Calculated properties

Task: estimate the r2SCANh result for Cd₁₅PbGe₈Si₈P₃₂ [#3].
Answer: ΔE_f -0.2 eV per atom

Q: What does r2SCAN give for Ta3V2Si3C [P63/mcm]?
A: The bulk modulus is 226 GPa.

Q: What does r2SCAN give for Na₂Nb₂Si₃O₁₂ [#15]?
A: The bulk modulus is 116 GPa.

Task: estimate the r2SCAN+rVV10 result for (NH₄)₂C₂O₄·H₂O [#32].
Answer: ΔE_f -0.9 eV per atom

Task: estimate the DD-r2SCANH with spin-orbit coupling result for KCu3S2 [P-3m1].
Answer: DD-r2SCANH minimum direct gap minus fundamental gap 0.28 eV

Task: estimate the r2SCAN+U result for WSi2O6 [C2/c].
Answer: maximum local magnetic moment 0.91 Bohr magnetons, magnetisation μ_0M 0.21 T and FM stabilisation energy against the most favourable competing order 1 meV per magnetic atom

Task: estimate the r2SCAN result for Mg₂₆O₂₅ [#148].
Answer: Wulff shape elongation 1, flatness of the minimum-surface-energy crystal shape 1, fraction of the Wulff shape covered by the predominant {hkl} family 100 %, Wulff-shape surface energy Σγ_hkl A_hkl/ΣA_hkl 1.04 J/m2, 5 nm particle formation energy -2.794 eV per atom and equilibrium crystal shape (ECS) sphericity Ψ 0.81

Q: What does r2SCAN give for CdSnO₂(OH)₂ [#12]?
A: The crystal density is 5.50 g/cm3, the E_compound − E_competing phases is 23 meV/atom and the cohesion energy is 3.95 eV per atom.

Q: What does r2SCAN give for Ba₉Sn₄O₁₇ [#82]?
A: The G-modulus is 51 GPa and the modulus of elasticity is 131 GPa.

Task: estimate the PBEsol result for Tl₄Hf₃O₁₂ [#2].
Answer: G-modulus 51 GPa and modulus of elasticity 136 GPa

Q: What does r2SCAN+rVV10 give for Sc2SnO2 [I4/mmm]?
A: The ΔE_f is -2.7 eV per atom.

Task: estimate the rev-vdW-DF2 result for the (112̄1) surface plane of BiTe₂ [#164].
Answer: WF 4.9 eV

Task: estimate the HSE06 result for Cs₂SiTe₃ [#84].
Answer: calculated bandgap 1.9 eV

Task: estimate the r2SCAN result for Hf₂WC₃ [#71].
Answer: magnetic moment 0.0 μB/atom

Task: estimate the r2SCAN result for the (111) surface of CoAl2 [Fm-3m] (no spin).
Answer: WF 4.3 eV

Task: estimate the r2SCAN result for SnGe2O4 [P42/mbc].
Answer: G-modulus 28 GPa and modulus of elasticity 76 GPa

Q: What does the study of doping limits (r2SCAN, against HSE06's band edges) give for Pb₂HfO₄ [#135]?
A: The lowest Fermi level attainable by p-type doping, referenced to the VBM is 0.21 eV and the n-type Fermi-level limit below E_C is 0.11 eV.

Q: What does r2SCAN give for Ti₂TaC₂As₂ [#164]?
A: The bulk modulus is 186 GPa.

Task: estimate the r2SCAN result for the (012) surface plane of Li₃LaAs₂ [#31].
Answer: surface energy 0.7 J/m2

Task: estimate the r2SCAN result for Ba4CuNiTi2O12 [C2/m].
Answer: magnetic moment 0.0 μB/atom

Task: estimate the r2SCAN result for the (110) surface of Y2Ge2O7 [C2/m].
Answer: surface energy 1.0 J/m2

Q: What does r2SCAN give for Ni₃Al₄O₉ [#12]?
A: The maximum local magnetic moment is 1.57 Bohr magnetons, the magnetisation μ_0M is 0.00 T and the FM stabilisation energy against the most favourable competing order is -135 meV per magnetic atom.

Task: estimate the HSE06 result for chalcopyrite GaAlN₂.
Answer: calculated direct band gap 4.27 eV

Q: What does r2SCAN give for Ti₆TaC₇ [#148]?
A: The volume is 10 Å3/atom.

Task: estimate the r2SCAN result for the (202̄1) surface plane of C14 HfAl₂ [#194].
Answer: surface energy 1.8 J/m2

Task: estimate the r2SCAN result for the (010) surface plane of K₂PbO₂ [#2].
Answer: surface energy 0.3 J/m2

Task: estimate the HSE06 result for SrCa₁₂Bi₄Se₂Br₁₀ [#139].
Answer: calculated bandgap 2.1 eV

Task: estimate the r2SCAN+rVV10 result for RuAlSb [Cmce].
Answer: crystal density 7.53 g/cm3, E_compound − E_competing phases 295 meV/atom, cohesion energy 4.64 eV per atom and D(E_F) 0.22 per eV per atom

Q: What does HSE06 give for K₃Y₂(AsO₄)₃ [#230]?
A: The calculated direct band gap is 5.51 eV and the crystal density is 4.00 g/cm3.

Q: What does r2SCAN give for Ni₄ZnGa₃ [#229]?
A: The crystal density is 8.94 g/cm3, the E_compound − E_competing phases is 21 meV/atom, the cohesion energy is 3.93 eV per atom and the D(E_F) is 0.48 per eV per atom.

Task: estimate the the study of a defect (r2SCAN+rVV10, against HSE06's band edges) result for a C dopant on a N site in GaAl₂N₃ [#36].
Answer: defect formation energy (DFE) with E_F at the center of the band gap, under defect-favoring growth conditions 2.37 eV

Q: What does r2SCAN give for La2C2As [Cmmm]?
A: The bulk modulus is 79 GPa.